First-principles data

| Formula | Symmetry | System | Functional | Result | experiment |
|---|---|---|---|---|---|
| rhombohedral magnesium indium aluminum oxide (MgInAlO4) | R3m, rhombohedral | - | DFT (r2SCAN) | unit-cell edge length a 3.280 Å; length of lattice vector c 25.11 Å; crystallographic density Dx 4.900 g/cc; mean nearest-neighbour (NN) spacing 1.939 Å; minimum first-shell coordination distance d_min of O 1.851 Å; first-shell O bond distance (max.) 2.177 Å | - |
| cubic Li-Tl compound Li3Tl | Fm-3m, cubic | at 4.5 GPa | DFT (r2SCAN) | unit-cell edge length a 6.346 Å; crystallographic density Dx 5.853 g/cc; mean nearest-neighbour (NN) spacing 2.748 Å; minimum first-shell coordination distance d_min of Tl 2.748 Å; first-shell Tl bond distance (max.) 2.748 Å; dilatation ΔV/V -12.75 % | Li3Tl (Fe3Al type (D0_3), Fm-3m) at ambient pressure: a = 6.671 Å |
| tetragonal V-Co compound V2Co | I4/mcm, tetragonal | - | DFT (r2SCAN) | unit-cell edge length a 5.625 Å; length of lattice vector c 4.700 Å; crystallographic density Dx 7.181 g/cc; mean nearest-neighbour (NN) spacing 2.401 Å; average distance between V and its 15 nearest neighbours 2.768 Å | - |
| rhombohedral tin zirconium chloride (SnZrCl6) | R-3, rhombohedral | - | DFT (r2SCAN) | unit-cell edge length a 6.541 Å; length of lattice vector c 18.17 Å; crystallographic density Dx 3.128 g/cc; mean nearest-neighbour (NN) spacing 2.525 Å | - |